According to r²SCAN+rVV10, a surface Cu atom (bonded to 9 Cu, and to Br of the adsorbate; level with the adsorbate-free surface's top heavy atom; one of 3 alike) beside reacted BrF3 (split into Br (on Cu) and 3 × F (on Cu)) on pristine copper (111) substrate (areal coverage of 1.14 per square nanometer) (remark: other products may be lower) has a shortest bond length Cu-Cu of 2.45 Å, a longest bond length Cu-Cu of 2.55 Å and a bond length Cu-Br (to the adsorbate) of 2.50 Å.